DFT results

compound & symmetry & system & theory & remark & result \\
\hline
the 180° domain wall on (110) in polar orthorhombic (Pca21) Hf0.5Zr0.5O2 & - & with the tetragonal pattern kept and the polar layers shifted by half a cell, cations ordered in planes that alternate along c & r²SCAN & not checked against measurements & domain wall energy 361.6 mJ/m²; coherent domain-wall motion barrier per step, with O kept in its cation tetrahedron 24.9 mJ/m²; change of P across the DW, with O remaining inside its cation tetrahedron 103.7 μC/cm2 \\
monoclinic (P21/c) Hf0.5Zr0.5O2 with Gd on 6.25% of the cation sites, Ga on 6.25% of the cation sites and compensating vacancies on 3.12% of the O sites & - & stress-free, one quasi-random Hf14Zr14Gd2Ga2O62 cell & r²SCAN+rVV10 & - & ECN of Ga 4.7; mean interatomic distance from Ga to its bonded neighbors 1.965 Å; ECN of O 3.3; mean interatomic distance from O to its bonded neighbors 2.124 Å \\
AsH$_3$ adsorbed on H-terminated Ge(100)-(2×1) with one H per dimer atom & - & non-dissociative adsorption, θ = 0.78 nm⁻² & RPBE-D3//r²SCAN+rVV10 & not checked against measurements & E$_{ads}$ (negative for stable adsorption) -0.22 eV \\
aqueous conversion of [WO2(HPO4)(OH)2(H2O)]²⁻ (distorted octahedral, singlet, ligand bound by 1 phosphoryl O, protonated at phosphoryl O) to [WO2(PO4)(OH)(H2O)]²⁻ (octahedral, singlet, ligand bound by 2 phosphoryl O) & - & balanced by liquid water; ligand, in any protonation state: phosphate & PBE0-D3(BJ)/SMD//B3LYP-D4 with no outer waters & not checked against measurements & standard Gibbs energy change (ΔG°, 25 °C) -3.5 kJ/mol \\
surface dissociation of adsorbed P2 to 2 adsorbed P atoms on the silicon-terminated (110) facet of Mo$_3$Si & - & - & harmonic transition-state theory on r²SCAN+rVV10//rev-vdW-DF2 & the same calculation in rev-vdW-DF2 missed its lab check on barriers; a bond is so stretched that an adsorbate may be little more than its pieces & log₁₀ of the forward rate constant k$_f$ (s⁻¹) at 200 °C 9.9; log₁₀ of the forward rate constant k$_f$ (s⁻¹) at 300 °C 10.4; log₁₀ of the forward rate constant k$_f$ (s⁻¹) at 400 °C 10.7 \\
InGaZnO$_4$ in a low-density amorphous state at 4.75 g/cm³ & - & O atom (bonded to 2 In and 2 Zn; 3.54 Å from the defect) at an O vacancy holding one H (charge -1; as H on metal; the missing O was bonded to 1 In, 1 Ga and 1 Zn; nearest metals In at 1.7 Å, Zn at 1.8 Å, Ga at 2.3 Å, In at 3.7 Å and In at 4.2 Å) & r²SCAN & such values missed their lab check; a learned potential made the glass; metals trap two of the electrons, and in HSE06 such forms are almost never as stable as charge +1; the sign means little, as η is near 1 & C_Q(¹⁷O) 1.93 MHz; EFG asymmetry parameter η 0.91 \\
clean Ru(0001) & - & reaction Hf(OtBu)4 → Hf(OtBu)3* + OtBu* (Hf(OtBu)4 = tetrakis(tert-butoxo)hafnium) at a full inhibitor layer of acetylacetone (enol) (bound by Hacac → C5H7O2* + ½ H2; 2.5 per nm²), 1.57 nm² supercell & optB88-vdW//r²SCAN+rVV10 & not checked against measurements; an unconfirmed saddle; the inhibitors move aside, over an unknown barrier & apparent activation energy relative to the separated reactants 1.15 eV; activation barrier from the adsorbed state 2.64 eV; inhibitor-induced shift in transition-state energy (inhibited minus uninhibited surface, each at its best site) 3.08 eV \\
the sublimation Ta4F20(s) → Ta4F20(g) & - & molecular crystal, space group C2/m, 1 formula unit per primitive cell & PBE0-D4//rev-vdW-DF2 & the same calculation in rev-vdW-DF2 missed its lab check on differences between like compounds & static sublimation energy without vibrational contributions 97.3 kJ/mol; enthalpy of sublimation at 298 K 92.5 kJ/mol; ΔE$_{disp}$ (D4 part of the static sublimation energy) 104.1 kJ/mol \\
InP(100)-(2×2), ending in P dimers with one H each & - & etch step *In + *PH2 + HF(g) → *In-F + PH3(g) (HF turning PH2 into PH3; once the site has reacted with 1 HF), 1.39 nm² cell & transition-state theory on rev-vdW-DF2//r²SCAN+rVV10 & not checked against measurements; a spin crossing wasn't calculated; the products lie above the transition state & lg(r/s⁻¹) per free surface site at 25 °C, starting from the gas at a pressure of 1 Torr 2.0; lg(r/s⁻¹) per free surface site at 250 °C, starting from the gas at a pressure of 1 Torr 2.2; lg(r/s⁻¹) per free surface site at 600 °C, starting from the gas at a pressure of 1 Torr 2.3; log10 of the rate constant (s⁻¹) from the adsorbed state at 25 °C 3.6; log10 of the rate constant (s⁻¹) from the adsorbed state at 250 °C 7.1; log10 of the rate constant (s⁻¹) from the adsorbed state at 600 °C 9.0 \\
wurtzite GaN & P63mc & interstitial Ir, net spin 0 μB at charge +1 and 1 μB at charge 0 & DD-r²SCAN & a lower electronic state was found; other motions may carry the capture; such barriers missed their lab check, and real ones can be far lower & Marcus barrier for conduction-band electron capture by the +1 charge state 0.01 eV \\
initially bare Si0.5Ge0.5(100), with buckled dimers (p(2×2)), after adsorbing 6.5 Br per nm² & - & reaction 1/2 Br2(g) → Br(surface), 1.23 nm² surface cell & RPBE//r²SCAN+rVV10 & r2SCAN+rVV10 missed its lab check on metals; one random arrangement of the alloy & avg. reaction energy, zero to current coverage -1.63 eV; average reaction energy from 4.9 per nm² to this coverage -1.47 eV \\
amorphous HfO$_2$ with 6.7 OH/nm² & - & Hf(NO3)4 adsorbed, in-plane cell area 1.19 nm², pressure of the gas 10 Pa & transition-state theory on r²SCAN+rVV10 & not checked against measurements; a lower, reacted state exists; one patch of a glass that a learned potential made & lg θ$_{eq}$ for molecular adsorption at 250 °C, with no reactions considered 0.0 \\
ZnF$_2$ (bulk) & P42/mnm & etch reaction ZnF2(s) + 2 HCOOH(g) → Zn(HCOO)2(g) + 2 HF(g) & r²SCAN+rVV10 & - & overall reaction energy per atom removed 2.33 eV \\
polar Pca2₁ ZrO$_2$ containing Ca on 3.12% of cation sites together with compensating O-site vacancies on 1.56% of O sites & - & (001) thin film under +1% biaxial strain, one quasirandom Zr$_{31}$CaO$_{63}$ supercell & r²SCAN+rVV10 & - & ECN of Ca 6.0; mean interatomic distance from Ca to its bonded neighbors 2.312 Å; ECN of Zr 6.6; mean interatomic distance from Zr to its bonded neighbors 2.149 Å; ECN of O 3.4; mean interatomic distance from O to its bonded neighbors 2.151 Å \\
β-N$_4$Si$_3$ & - & Sn substitutional on Si (SnSi), uncharged & HSE06 (partly with r²SCAN force constants) + T-matrix & not checked against measurements; this method makes the pure crystal's conductivity far too high & resonance frequency for phonon scattering 4.1 THz \\
solid Zn2(C10H14NO)2(Et)2 (C10H14NO has SMILES Cc1cccc(CC(C)(C)[O-])n1) & - & molecular crystal, space group P1, 1 formula unit per primitive cell & rev-vdW-DF2 & - & volumetric mass density 1.436 g/cm³ \\
the aqueous cleavage of the Si-Si bond of SiH2(OH)-Si(GeH3)3 (a cluster model of SiGe) by HF2⁻ & - & 3 further explicit waters, etchant at 1 mol/L, associative path & PBE0-D3(BJ)/SMD//B3LYP-D4 & this method missed its lab check & Gibbs free energy barrier at 25 °C (largest rise from the reactants or any preceding minimum) 60.1 kJ/mol; log10 of the pseudo-first-order Eyring rate constant per bond in s⁻¹ at 25 °C and 1 mol/L etchant 2.3 \\
gas-phase reaction Pd(MeCp)2 → Pd(MeCp) + MeCp & - & - & PBE0-D3(BJ) & not checked against measurements; a ground state's spin is unsure & bond dissociation enthalpy (BDE) at 298 K 239.0 kJ/mol; reaction entropy change at 298 K, 1 bar 201 J/(mol K) \\
OZn & - & Cu substitutional on Zn (CuZn), charge 0, spin 1/2, about Cs symmetry, nucleus: Zn with 4 O at 1.96 to 1.99 Å, 3.17 Å from the atom with the most spin, mean of 2 alike & r²SCAN on HSE06 geometries & its structure isn't quite that of the measured centre; the isotropic part lacks core polarization & a$_{iso}$(⁶⁷Zn) -2.67 MHz; b(⁶⁷Zn) (hyperfine convention A∥ = a + 2b) -0.48 MHz \\
bixbyite In2O3 & Ia-3 & Au on In's site, S6-symmetric In site, charge +2, no free-carrier scattering, 1e20 defects/cm³ & HSE06 (partly with r²SCAN force constants) + T-matrix and Boltzmann transport & the same calculation in r2SCAN missed its lab check on dopants that give free carriers; the defect's scattering is probably a little low & κ$_{lat}$ at 300 K with the defect modeled as a pure force-constant perturbation 11.9 W/m·K \\
LuRh3B2 & P6/mmm & - & PBEsol + Boltzmann transport & the same calculation in r2SCAN missed its lab check; the mean free path is too short for Boltzmann transport to be reliable & λ$_a$ at 295 K, electron mean free path from (ρλ)_a/ρ$_{ph}$,a 4.03 nm; electron mean free path λ along c at 295 K, from the ρλ product and the phonon-limited resistivity 4.21 nm; a-axis electron mean free path at 295 K (current-weighted average) 5.09 nm; current-weighted electron MFP along c at 295 K 5.38 nm \\
+2 charge state of the peroxide created when holes self-trap in amorphous 1:2:1 In-Ga-Zn oxide & - & mean of sites at the valence band edge, Fermi level at the conduction band edge, with respect to the perfect film & HSE & a learned potential made the glass; not checked against measurements, and a related check on crystals missed & defect formation energy, q = +2 3.62 eV \\
cubic NTi & Fm-3m & constant hydrostatic P = −2 GPa, tension ∥ [100], other σ$_{ij}$ relaxed, σ and ε referenced to the state under P alone & r²SCAN & not checked against measurements; approximate; only a few wavevectors were tested & critical true stress σ$_c$ (phonon instability occurs first) 26.9 GPa; nominal tensile strain at the onset of instability 7.5 % \\
gas-phase dissociation GaCl2(NEtMe) → GaCl2 + NEtMe & - & - & PBE0-D3(BJ)//ωB97X-D3(BJ) & not checked against measurements & bond dissociation energy (BDE) at 0 K 2.98 eV \\
CH$_4$ adsorbate on the Al/Co-terminated CoAl(110) facet & - & - & detailed balance with unit sticking on optB88-vdW//rev-vdW-DF2 & the same calculation in rev-vdW-DF2 missed its lab check on binding energies & log10 k$_{des}$ (s⁻¹) at 200 °C 11.2; log10 k$_{des}$ (s⁻¹) at 300 °C 11.3; log10 k$_{des}$ (s⁻¹) at 400 °C 11.3 \\
CH$_2$C(ads) → CHC(ads) + H(ads) on HfN(100) with mixed Hf/N termination & - & - & r²SCAN+rVV10//rev-vdW-DF2 & not checked against measurements; the program warned about an electronic state & reaction energy E$_{rxn}$, non-interacting separate adsorbates -0.43 eV \\
otherwise H-covered 4H-SiC(0001) with bilayer steps & - & reaction C3H8(g) → CH(CH3)2* + H* (dissociative adsorption) at two neighbouring atoms of a step's edge (bare C and bare C), 2.62 nm² cell & HSE06-D3(BJ)//r²SCAN+rVV10 & not checked against measurements & reactant adsorption energy (negative if bound) -0.33 eV; reaction energy from separated reactants to product -2.33 eV \\
TaN(001)/a-SiO$_2$/TaN(001) MIM stack with an additional O areal density of 4.0 nm⁻² & - & interface (1) & GGA-PBEsol & one small model of the interface; the same calculation in HSE06 failed its lab check & metal–dielectric conduction band offset (CBO) relative to E$_F$ 2.63 eV \\
gas-phase reaction Si(OCH3)3(CH2CH2CH3) + SiF(OH)(OSiH3)2 → Si(OCH3)2(CH2CH2CH3)(OSiF(OSiH3)2) + CH3OH & - & second reactant: a molecular model of a silanol beside a fluoride; surface modeled: silica & ωB97X-D3(BJ) & - & r(Si–O) of the reacting bond in the first reactant 1.64 Å; Mayer bond order of the reacting Si-O bond in the first reactant 1.21; Hirshfeld atomic charge on silicon in reactant 1 0.51 e; bond distance d(H–O) (reactant 2, reacting bond) 0.96 Å; Mayer bond order of the second reactant's reacting hydrogen–oxygen bond 0.93 \\
Sc monovacancy on the mixed Al–Sc termination of L1_2-type Al$_3$Sc(211) & - & non-reconstructed surface, lowest-γ termination & r²SCAN + transition-state theory with r²SCAN vibrations & this method missed its lab check on pure metals' adatoms & log10 of the [01-1]-direction defect diffusion coefficient in cm²/s at 300 °C -19.2; log10 [δ_sD_s (cm³/s)] along [01-1], 100 °C, stoichiometric compound -46.0; log10 [δ_sD_s (cm³/s)] along [01-1], 300 °C, stoichiometric compound -32.6; log10 [δ_sD_s (cm³/s)] along [01-1], 400 °C, stoichiometric compound -28.8 \\
W native oxide, modeled as a-WO$_3$ with 4.1 OH/nm² & - & reaction O-H* + Ru(tmm)(CO)3 → O-Ru(CO)3(tmm·H)* (Ru(tmm)(CO)3 = tricarbonyl(trimethylenemethane)ruthenium) at a full inhibitor layer of acetic acid (bound by AcOH + OH* → C2H3O2* + H2O; 3.4 per nm²), 1.46 nm² supercell & r²SCAN+rVV10 & not checked against measurements; one patch of a glass that a learned potential made & ΔE$_r$ for forming the adsorbed products from the non-interacting reactants 0.26 eV \\
clean Cu(111) & - & surface Cu atom (bonded to 9 Cu, and to Si of the adsorbate; level with the adsorbate-free surface's top heavy atom; Cu-Cu 2.49 to 2.59 Å, Cu-adsorbate Si 2.28 Å) beside the adsorbed product of the step SiH2Cl2 → SiH2Cl* + Cl*, θ = 1.14 nm⁻² & r²SCAN ΔSCF on r²SCAN+rVV10 geometries & its lab check passed, but had no case like this; the product may have lower forms & Cu 2p3/2 BE (vs. E$_F$, one-point calibration to experiment) 933.11 eV; copper 2p3/2 core-electron binding energy shift (ΔCEBE) from the same level in the substrate 0.31 eV; initial-state contribution to the Cu 2p3/2 core-level shift relative to the substrate peak 0.48 eV; final-state (screening) contribution to the Cu 2p3/2 binding energy shift from the substrate line -0.17 eV \\